Computed values

[r²SCAN+rVV10] low-cristobalite SiO2(101) (single-silanol coverage: 4.9 nm⁻²), band of the symmetric Si-C stretch of CH3 bonded to Si (mixed with the symmetric Si-O stretch of O bonded to two Si; one mode per cell) at the reacting site before the step O-SiMe3* + MgCp2 → O-Mg(C5H5)* + Si(C5H5)Me3 (earlier: SiMe3(NMe2) binds at O-H and loses NMe2 as HNMe2), simulation cell of 1.6 nm²: avg. bond length (stretching bonds) = 1.860 angstrom, Cartesian force constant of the bonded pair projected onto the bond axis = 15.3 eV/Å²